First-principles data

## 4H-silicon carbide, magnesium–phosphorus defect pair (Mg(Si)–P(Si)), 4H polytype, charge 0, spin 1/2, on the quasi-cubic site of Si and the quasi-cubic site of Si, about C1 symmetry, nucleus: Si with 4 C at 1.85 to 1.89 Å, 1.85 Å from the atom with the most spin
DD-PBE0 on HSE06 geometries results
remark: the isotropic part lacks core polarization
isotropic ²⁹Si hyperfine coupling a: 25.4 MHz
axial ²⁹Si hyperfine coupling b (A∥ = a + 2b): 0.36 MHz

## c-silicon, bismuth–zinc defect pair (Bi(Si)–Zn(Si)), charge 0, spin 1/2, about Cs symmetry, nucleus: Si with 3 Si at 2.33 to 2.34 Å and 1 Zn at 2.44 Å, with the most spin
DD-PBE0 on HSE06 geometries results
remark: probably depends on the cell's size; the isotropic part lacks core polarization
isotropic ²⁹Si hyperfine coupling a: -52.7 MHz
axial ²⁹Si hyperfine coupling b (A∥ = a + 2b): -25.9 MHz

## alpha-quartz silica, magnesium–lithium defect pair (Mg(Si)–Liᵢ), charge +1, spin 1, about C2 symmetry, nucleus: Si with 4 O at 1.59 to 1.68 Å, 1.68 Å from the atom with the most spin, mean of 2 alike
r²SCAN on HSE06 geometries results
remark: the ground state is unsure; the isotropic part lacks core polarization
isotropic ²⁹Si hyperfine coupling a: 17.0 MHz
axial ²⁹Si hyperfine coupling b (A∥ = a + 2b): -0.33 MHz

## β-silicon nitride, boron–magnesium defect pair (B(Si)–Mg(Si)), charge 0, spin 1/2, about C1 symmetry, nucleus: Si with 4 N at 1.63 to 2.03 Å, 2.74 Å from the atom with the most spin
DD-PBE0 on HSE06 geometries results
remark: the isotropic part lacks core polarization
isotropic ²⁹Si hyperfine coupling a: -19.3 MHz
axial ²⁹Si hyperfine coupling b (A∥ = a + 2b): -4.65 MHz

## sinoite (disilicon dinitride oxide), carbon–nitrogen defect pair (C(N)–N(O)), charge +1, spin 1/2, about C1 symmetry, nucleus: Si with 4 N at 1.69 to 1.87 Å, 1.87 Å from the atom with the most spin
PBEsol on HSE06 geometries results
remark: the isotropic part lacks core polarization
isotropic ²⁹Si hyperfine coupling a: 11.4 MHz
axial ²⁹Si hyperfine coupling b (A∥ = a + 2b): -0.64 MHz